crystal	space group	functional	dNN(Ge–O) [Å]	shortest Ge–Ge distance [Å]
Ge64O	P-43m	r²SCAN	2.16	2.44